Computed values

crystal, space group, system, functional, result
Ba2Ta2O7, "Imma, orthorhombic", -, r²SCAN, maximum first-shell bond length around tantalum 2.035 Å
GaTaO4 (gallium tantalate), "Cmmm, orthorhombic", -, r²SCAN, maximum first-shell bond length around tantalum 1.994 Å
TaW5, "Cmmm, orthorhombic", -, r²SCAN, maximum first-shell bond length around tantalum 2.771 Å
weberite-type La3TaO7, "Cmcm, orthorhombic", uniaxially strained by -2% along [010], r²SCAN, maximum first-shell bond length around tantalum 2.005 Å; mean transverse normal strain 0.383 %
TaNb3AsBi3, "Pmm2, orthorhombic", -, r²SCAN, maximum first-shell bond length around tantalum 2.854 Å
Ta2NbWRu2, "Cmmm, orthorhombic", external pressure of 20 GPa, r²SCAN, maximum first-shell bond length around tantalum 2.685 Å; volumetric strain -6.462 %
B-Ta2O5, C2/c, at 3 GPa, r²SCAN, maximum first-shell bond length around tantalum 2.144 Å; volumetric strain -2.229 %
TaNbAs4, "Cm, monoclinic", uniaxially strained by +1.5% along [001], r²SCAN, maximum first-shell bond length around tantalum 3.409 Å; mean transverse normal strain -0.298 %
TaPt2, "Immm, orthorhombic", -, r²SCAN, maximum first-shell bond length around tantalum 2.872 Å
M'-type yttrium tantalate, -, under biaxial strain of -1.5% in the (010) plane, r²SCAN, maximum first-shell bond length around tantalum 2.196 Å; strain along the (010) plane normal 1.479 %
Ta3P5, Cmcm, +3% biaxial strain in the (010) plane, r²SCAN, maximum first-shell bond length around tantalum 2.556 Å; strain along the (010) plane normal -1.672 %
TaNbAsP, Pmm2, -3% biaxial strain in the (001) plane, r²SCAN, maximum first-shell bond length around tantalum 2.599 Å; strain along the (001) plane normal 3.078 %
Ti2TaW5, "C2/m, monoclinic", under biaxial strain of +4.5% in the (001) plane, r²SCAN, maximum first-shell bond length around tantalum 2.888 Å; strain along the (001) plane normal -4.217 %
TaRh2, "Cmcm, orthorhombic", under biaxial strain of -3.6% in the (010) plane, r²SCAN, maximum first-shell bond length around tantalum 3.128 Å; strain along the (010) plane normal 4.423 %
TaIr5, "Cmmm, orthorhombic", under biaxial strain of +0.75% in the (001) plane, r²SCAN, maximum first-shell bond length around tantalum 2.768 Å; strain along the (001) plane normal -0.622 %
M'-LuTaO4, P2/c, +2.4% biaxial strain in the (100) plane, r²SCAN, maximum first-shell bond length around tantalum 2.170 Å; strain along the (100) plane normal -1.305 %